First-principles data

Q: What does optB88-vdW//rev-vdW-DF2 give for the reaction SiH3N(CH3)2* → SiH2N(CH3)2* + H* on Mo(111) (remark: not checked against measurements)?
A: The reaction energy (each species adsorbed separately) is -1.40 eV.

Task: estimate the r2SCAN+rVV10//rev-vdW-DF2 result for the surface reaction CCHCHC_ads → CHCHC_ads + C_ads over Ru(10-11) (remark: not checked against measurements).
Answer: reaction energy (each species adsorbed separately) -0.33 eV